DFT results

compound  space group  functional  result
O4SbSeV  P2  r2SCAN+U+rVV10  E_f -1.7 eV per atom
bismuth copper aluminum sulfide Bi2CuAlS5  Pmm2  r2SCAN+rVV10  net magnetic moment μ 0.0 Bohr magnetons per atom
BN2Ti  Amm2  DFT (r2SCAN)  net magnetic moment μ 0.0 Bohr magnetons per atom
tantalum manganese carbide TaMn2C2  R-3m  DFT (PBEsol)  E_f -0.2 eV per atom